Crystal	Space group	Case	Method	Remark	Result
HfO2	Pca21	Y on Hf's site next to Zr on Hf's site, charge 0, spin 1/2, about C1 symmetry, nucleus: Y with 7 O at 2.15 to 2.43 Å, part of the defect, 4.67 Å from the atom with the most spin	DD-PBE0 on HSE06 geometries	the electron may be partly the host's own	Voronoi spin population of the atom 0.004 electrons
4H-silicon carbide	P6₃mc, no. 186	complex formed by F substituting for C and P substituting for C, 4H polytype, charge +1, spin 1/2, on the quasi-cubic site of C and the quasi-cubic site of C, about C1 symmetry, nucleus: Si with 2 C at 1.86 to 1.89 Å, 1 P at 2.24 Å and 1 Si at 2.48 Å, 3.19 Å from the atom with the most spin	hybrid DFT (HSE06)	-	Voronoi spin population of the atom 0.074 electrons; PAW-sphere s spin population of the atom 0.001 electrons; atomic p spin population ρp (PAW sphere) 0.008 electrons; Nd↑ − Nd↓ in the atom's PAW sphere 0.015 electrons